First-principles data

Task: estimate the rev-vdW-DF2 result for SnWS2Se2 (space group P3m1).
Answer: density ρ 6.564 g/cm3, average nearest-neighbor distance ⟨d_NN⟩ 2.551 angstrom, length of lattice vector a 3.550 angstrom, c lattice constant 12.16 angstrom and average nearest-neighbor distance at the 6-coordinate W site 2.532 angstrom

Q: What does r2SCAN give for Co7Ni (space group Pmm2)?
A: The N(E) within ~0.2 eV of E_F is 0.783 states/eV per atom, the near-E_F spin polarization is -69.49 % and the largest atomic spin magnetic moment is 1.838 Bohr magnetons.